Simulation summary

r2SCAN+rVV10 and r2SCAN predicts that Se3S2 in Cc (remark: signs depend on the cell's orientation) has a piezoelectric modulus e$_{31}$ of 0.02 C/m², a piezoelectric modulus e$_{32}$ of -0.02 C/m², a piezoelectric modulus e$_{33}$ of -0.01 C/m² and a piezoelectric modulus e$_{35}$ of 0.05 C/m².